Computed values

Within r2SCAN meta-GGA, Ba3Sr2Ca2In4 (space group P-3m1) is found to have a field gradient Vzz (Sr) of -0.16 ×10²¹ V/m², a field gradient's asymmetry (Sr) of 0.00, a quadrupole coupling size (Sr) of 1.19 MHz, a highest NQR line (Sr) of 0.198 MHz, a field gradient Vzz (Ca) of 0.20 ×10²¹ V/m² and a field gradient's asymmetry (Ca) of 0.00.
Ag2Br5La (space group C2/c) was studied in r²SCAN+rVV10, where its field gradient Vzz (Ag) equals -3.00 ×10²¹ V/m², its field gradient's asymmetry (Ag) equals 0.44, its field gradient Vzz (La) equals -5.57 ×10²¹ V/m², its field gradient's asymmetry (La) equals 0.85, its quadrupole coupling size (La) equals 27.7 MHz and its highest NQR line (La) equals 5.49 MHz.
Within r2SCAN meta-GGA, F6Fr2RhTl (space group Fm-3m) is found to have a field gradient Vzz (Fr) of 0.00 ×10²¹ V/m², a field gradient Vzz (Tl) of 0.00 ×10²¹ V/m², a field gradient Vzz (Rh) of 0.00 ×10²¹ V/m², a field gradient Vzz (F) of 14.5 ×10²¹ V/m² and a field gradient's asymmetry (F) of 0.00.
Within r2SCAN meta-GGA, EuH2MnN (space group P4/mmm) is found to have a field gradient Vzz (Mn) of -6.98 ×10²¹ V/m², a field gradient's asymmetry (Mn) of 0.03, a quadrupole coupling size (Mn) of 55.7 MHz, a highest NQR line (Mn) of 16.7 MHz, a field gradient Vzz (N) of 0.93 ×10²¹ V/m² and a field gradient's asymmetry (N) of 0.00.
Hf2S4V (space group C2/m) was studied in r2SCAN meta-GGA, where its field gradient Vzz (Hf) equals -11.2 ×10²¹ V/m², its field gradient's asymmetry (Hf) equals 0.04, its quadrupole coupling size (Hf) equals 909 MHz, its highest NQR line (Hf) equals 195 MHz, its field gradient Vzz (V) equals 1.80 ×10²¹ V/m² and its field gradient's asymmetry (V) equals 0.90.
Within r²SCAN+rVV10, ClHOSn (space group C2/m) is found to have a field gradient Vzz (H) of 4.09 ×10²¹ V/m², a field gradient's asymmetry (H) of 0.03, a quadrupole coupling size (H) of 0.283 MHz, a highest NQR line (H) of 0.214 MHz, a field gradient Vzz (Cl) of -6.53 ×10²¹ V/m² and a field gradient's asymmetry (Cl) of 0.26.
Li2Mg3NpS6 (space group C2/m) was studied in r2SCAN meta-GGA, where its field gradient Vzz (Li) equals 0.008 ×10²¹ V/m², its field gradient's asymmetry (Li) equals 0.41, its quadrupole coupling size (Li) equals 0.0073 MHz and its highest NQR line (Li) equals 0.0038 MHz.
Within r2SCAN meta-GGA, As4Ba2Pt3Rh (space group P-4m2) is found to have a field gradient Vzz (Ba) of -1.39 ×10²¹ V/m², a field gradient's asymmetry (Ba) of 0.64, a quadrupole coupling size (Ba) of 7.92 MHz, a highest NQR line (Ba) of 4.22 MHz, a field gradient Vzz (Rh) of 2.64 ×10²¹ V/m² and a field gradient's asymmetry (Rh) of 0.00.